CaLaNi6Pt2B2 in P6/mmm / r²SCAN / electric field gradient V_zz at Ca: 5.59 ×10²¹ V/m² / quadrupole asymmetry parameter for calcium: 0.00 / size of the Ca NMR quadrupolar coupling C_Q: 5.51 MHz / highest nuclear quadrupole resonance frequency of calcium: 1.18 MHz / electric field gradient V_zz at La: 26.8 ×10²¹ V/m² / quadrupole asymmetry parameter for lanthanum: 0.00
lithium yttrium selenide (LiY₄Se₅) in #87 / r²SCAN / electric field gradient V_zz at Li: -0.03 ×10²¹ V/m² / electric field gradient V_zz at Y: 0.38 ×10²¹ V/m² / quadrupole asymmetry parameter for yttrium: 0.55
AgFeBrCl3 in P1 / r2SCAN+U+rVV10 / electric field gradient V_zz at Ag: -1.27 ×10²¹ V/m² / quadrupole asymmetry parameter for silver: 0.99 / electric field gradient V_zz at Fe: 1.27 ×10²¹ V/m² / quadrupole asymmetry parameter for iron: 0.67 / electric field gradient V_zz at Br: -19.6 ×10²¹ V/m² / quadrupole asymmetry parameter for bromine: 0.87
SiAsS in P-1 / r2SCAN+rVV10 / electric field gradient V_zz at Si: 1.92 ×10²¹ V/m² / quadrupole asymmetry parameter for silicon: 0.58 / electric field gradient V_zz at As: -15.6 ×10²¹ V/m² / quadrupole asymmetry parameter for arsenic: 0.90 / size of the As NMR quadrupolar coupling C_Q: 117 MHz / highest nuclear quadrupole resonance frequency of arsenic: 66.1 MHz
scandium hafnium zirconium nitride (ScHf₂Zr₃N₆) in #12 / r²SCAN / electric field gradient V_zz at Sc: -0.42 ×10²¹ V/m² / quadrupole asymmetry parameter for scandium: 0.52 / size of the Sc NMR quadrupolar coupling C_Q: 2.22 MHz / highest nuclear quadrupole resonance frequency of scandium: 0.462 MHz / electric field gradient V_zz at Hf: 2.26 ×10²¹ V/m² / quadrupole asymmetry parameter for hafnium: 0.37
Sb₄As₂Se₃ in #12 / r2SCAN+rVV10 / electric field gradient V_zz at As: -5.02 ×10²¹ V/m² / quadrupole asymmetry parameter for arsenic: 0.11 / size of the As NMR quadrupolar coupling C_Q: 37.8 MHz / highest nuclear quadrupole resonance frequency of arsenic: 18.9 MHz
Y-Co-In compound Y₃Co₂In₃ in #12 / r²SCAN / electric field gradient V_zz at Co: 2.92 ×10²¹ V/m² / quadrupole asymmetry parameter for cobalt: 0.44 / size of the Co NMR quadrupolar coupling C_Q: 29.6 MHz / highest nuclear quadrupole resonance frequency of cobalt: 6.22 MHz
Ce-Ru-In compound Ce₃Ru₂In₃ in #12 / r²SCAN / electric field gradient V_zz at Ru: 23.3 ×10²¹ V/m² / quadrupole asymmetry parameter for ruthenium: 0.25 / size of the Ru NMR quadrupolar coupling C_Q: 259 MHz / highest nuclear quadrupole resonance frequency of ruthenium: 76.9 MHz